[OFR2] V2WB6 in P6/mmm, neutral V vacancy, 27-atom cell: DOS within ~0.4 eV of E_F = 0.358 states/eV per atom
[PBEsol] paratellurite (O2Te), (1 0 1) facet, d_slab = 8.1 Å: computed VBM–CBM gap = 2.33 eV [experiment: bulk O2Te (α, P41212): optical gap = 3.75 eV]
[LDA] AsKNa2O4 in I-42m: mean atomic volume = 14.1 Å^3/atom
[TM] BaFeP in P4/nmm, (100) surface, 5.7 Å film: DOS within ~0.2 eV of E_F = 0.847 states/eV per atom, degree of spin polarisation around E_F = -21.48 %, highest spin moment of any atom = 2.249 Bohr magnetons
[r2SCAN+rVV10] Mo2ReTe8V in Imm2, neutral Re antisite on the Mo site, simulation box of 24 atoms (remark: doubtful): net μ_spin per cell = 0.250 Bohr magnetons, highest spin moment of any atom = 1.098 Bohr magnetons
[HSE06] (1 1 0) CCdN2 surface in I-42d, d_slab = 13.8 Å: electron affinity χ = 3.25 eV
[HSE06] (1 0 0) FeRu3Sc4 surface in I4/mmm, d_slab = 11.2 Å: computed VBM–CBM gap = 0.00 eV
[BEEF-vdW] chalcopyrite AlCuS2 in I-42d, Ge incorporated on the Cu sublattice, 1/10 substitution: net μ_spin per cell = 0.996 Bohr magnetons, highest spin moment of any atom = 0.237 Bohr magnetons
[HSEsol] Hf2VS4Se2 in C2/m, sheet, 1 layer (remark: doubtful): computed VBM–CBM gap = 0.51 eV
[HSE06] Ag5Sr in F-43m, Na incorporated on the Sr sublattice, 1/4 substitution (remark: doubtful: it includes the strain energy of another functional's geometry): ΔE_sub = 0.81 eV
[SevenNet-l3i5+D3(BJ) (machine-learned potential)] As4Ga2MgSn in I-42m: formation energy per atom = -0.29 eV atom⁻¹
[PBEsol] CoCN2 in P63/mmc, neutral N vacancy, 32-atom cell: DOS within ~0.4 eV of E_F = 0.442 states/eV per atom, degree of spin polarisation around E_F = 2.43 %, net μ_spin per cell = 0.257 Bohr magnetons, highest spin moment of any atom = 0.202 Bohr magnetons
[r2SCAN] YBi2Cu3O6 in C2/m (remark: doubtful): hole effective mass (harmonic mean over directions) = 1.916 mₑ
[HSE06] Nb5Si3 in P63/mcm, Mn substituting for Si, 1 in 12 (remark: doubtful: it includes the strain energy of another functional's geometry): ΔE_sub = 4.07 eV
[PET-MAD-S 1.6 (machine-learned potential)] Au4Ga3Sn3 in P3m1, neutral Ga antisite on the Au site (site 2 of 4), 40-atom simulation cell, with respect to the elemental phases: defect formation enthalpy ΔH_f = 0.71 eV
[r2SCAN+D3(BJ)-ATM] Cd5S2Se4Zn in Cm, neutral S interstitial, simulation box of 36 atoms: computed maximum bandgap in the neighbourhood of the Fermi energy = 1.075 eV, computed HOMO-LUMO energy gap ΔE_HL = 1.075 eV